Simulation summary

An O atom (bonded to 4 Ga; 3.52 Å from the defect) at an O vacancy holding one H (charge -1; as H on metal; the missing O was bonded to 3 Ga; nearest metals Ga at 1.7 Å, Ga at 1.7 Å, Ga at 2.0 Å, Ga at 3.3 Å and Ga at 3.3 Å) in amorphous Ga2O3 was studied in r²SCAN (remark: not checked against measurements; a learned potential made the glass; metals trap two of the electrons; without the cell's charged background, about 0.2 eV higher per unit of positive charge; with the core hole its sign may differ), where its initial-state ΔBE(O 1s) vs. the O mean in the defect-free film equals 0.17 eV and its defect-induced initial-state shift in the O 1s binding energy of the same atom equals -0.12 eV.
Within r²SCAN, an O atom (neighbours Zn at 1.93 Å (which has 4 O), Zn at 1.97 Å (4 O), Zn at 1.98 Å (4 O), In at 2.40 Å (5 O); 3.06 Å from the defect) at an O vacancy (charge 0; the missing O was bonded to 3 In and 1 Zn; nearest metals Zn at 1.7 Å, In at 2.0 Å, In at 2.2 Å, In at 2.8 Å and Zn at 3.0 Å) in amorphous In-Ga-Zn oxide (In:Ga:Zn = 5:1:3) (remark: not checked against measurements; a learned potential made the glass; it may ionize in a larger cell; with the core hole its sign may differ) is found to have an initial-state ΔBE(O 1s) vs. the O mean in the defect-free film of -0.29 eV and a defect-induced initial-state shift in the O 1s binding energy of the same atom of 0.27 eV.
Within r²SCAN, an O atom (bonded to 1 In and 2 Ga; 3.49 Å from the defect) at an O vacancy holding one H (charge -1; as H on metal; the missing O was bonded to 3 Ga; nearest metals Ga at 1.6 Å, In at 2.2 Å, Ga at 2.3 Å, Ga at 2.9 Å and Ga at 3.4 Å) in a-InGaO (In:Ga = 1:2) (remark: not checked against measurements; a learned potential made the glass; metals trap two of the electrons, and in HSE06 such forms are almost never as stable as charge +1; without the cell's charged background, about 0.2 eV higher per unit of positive charge; with the core hole its sign may differ) is found to have an initial-state ΔBE(O 1s) vs. the O mean in the defect-free film of 0.06 eV and a defect-induced initial-state shift in the O 1s binding energy of the same atom of 0.04 eV.
Within r²SCAN, an O atom (bonded to 1 Ga and 2 Zn; 3.37 Å from the defect) at an O vacancy with one H 3.9 Å away (charge -1; as H on metal; the missing O was bonded to 3 Ga; the metals nearest to the vacant site are Ga at 1.3 Å, Ga at 1.5 Å, Zn at 1.8 Å, Zn at 3.2 Å and Zn at 3.3 Å) in a-GaZnO (Ga:Zn = 1:1) (remark: not checked against measurements; a learned potential made the glass; metals trap two of the electrons; without the cell's charged background, about 0.2 eV higher per unit of positive charge; with the core hole its sign may differ) is found to have an initial-state ΔBE(O 1s) vs. the O mean in the defect-free film of -0.46 eV and a defect-induced initial-state shift in the O 1s binding energy of the same atom of 0.04 eV.
An O atom (of a hydroxyl; neighbours In at 2.24 Å (which has 5 O), In at 2.33 Å (6 O), In at 2.34 Å (6 O); H at 0.971 Å; 0.97 Å from the defect) at interstitial H (charge -1; as a hydroxyl; nearest metals In at 2.5 Å, In at 2.6 Å, In at 2.6 Å, In at 2.7 Å and In at 3.0 Å) in amorphous In2O3 was studied in r²SCAN (remark: not checked against measurements; a learned potential made the glass; it may ionize in a larger cell; metals trap two of the electrons, and in HSE06 such forms are almost never as stable as charge +1; includes a lasting rearrangement of the glass; without the cell's charged background, about 0.2 eV higher per unit of positive charge; with the core hole its sign may differ), where its initial-state ΔBE(O 1s) vs. the O mean in the defect-free film equals 1.03 eV and its defect-induced initial-state shift in the O 1s binding energy of the same atom equals 1.46 eV.
Within r²SCAN, an O atom (bonded to 3 In and 1 Zn; 2.89 Å from the defect) at an O vacancy with one H 2.7 Å away (charge -1; as H on metal; the missing O was bonded to 1 Ga and 2 Zn; the metals nearest to the vacant site are Ga at 1.4 Å, Zn at 1.8 Å, Ga at 2.9 Å, Zn at 3.4 Å and Ga at 3.7 Å) in a-InGaZnO4 (low density, 5.53 g/cc) (remark: not checked against measurements; a learned potential made the glass; metals trap two of the electrons, and in HSE06 such forms are almost never as stable as charge +1; without the cell's charged background, about 0.2 eV higher per unit of positive charge; with the core hole its sign may differ) is found to have an initial-state ΔBE(O 1s) vs. the O mean in the defect-free film of -0.28 eV and a defect-induced initial-state shift in the O 1s binding energy of the same atom of -0.19 eV.
Within r²SCAN, an O atom (bonded to 3 Ga; 3.03 Å from the defect) at an O vacancy holding one H (charge +1; as H on metal; the missing O was bonded to 2 Ga and 2 Zn; nearest metals Ga at 2.2 Å, Zn at 2.4 Å, Ga at 2.4 Å, Zn at 2.6 Å and Ga at 3.5 Å) in a-GaZnO (Ga:Zn = 2:1) (remark: not checked against measurements; a learned potential made the glass; without the cell's charged background, about 0.2 eV higher per unit of positive charge; with the core hole its sign may differ) is found to have an initial-state ΔBE(O 1s) vs. the O mean in the defect-free film of 0.23 eV and a defect-induced initial-state shift in the O 1s binding energy of the same atom of -0.18 eV.
An O atom (bonded to 2 Ga and 1 Zn; 3.21 Å from the defect) at an O vacancy holding two H (charge 0; as two H on metals; the missing O was bonded to 3 Ga; nearest metals Ga at 1.9 Å, Ga at 2.1 Å, Ga at 2.6 Å, Ga at 3.0 Å and Ga at 3.4 Å) in a-GaZnO (Ga:Zn = 5:1) was studied in r²SCAN (remark: not checked against measurements; a learned potential made the glass; with the core hole its sign may differ), where its initial-state ΔBE(O 1s) vs. the O mean in the defect-free film equals -0.70 eV and its defect-induced initial-state shift in the O 1s binding energy of the same atom equals 0.10 eV.